r2SCAN run on GeSi₂C₃ (P3m1), same cell size and shape as TiSi₂C₃ (remark: without LO-TO splitting) finished: highest zone-center phonon frequency = 882 cm-1
PET-OMat-S (machine-learned potential) run on half-Heusler ZrRuTe, uniaxially strained by +1.6% along [111] (remark: without LO-TO splitting) finished: highest zone-center phonon frequency = 203 cm-1